Computed values

DD-PBE0 on HSE06 geometries gives a S–Te defect pair (S_Si–Te_Si) in Si (charge +1, spin 1/2, about Cs symmetry, nucleus: Te with 3 Si at 2.56 to 2.57 Å, part of the defect, 4.04 Å from the atom with the most spin) (remark: probably depends on the cell's size; sensitive to the k-mesh; the isotropic part lacks core polarization) an isotropic ¹²⁵Te hyperfine coupling a of -700 MHz and an axial ¹²⁵Te hyperfine coupling b (A∥ = a + 2b) of -5.56 MHz.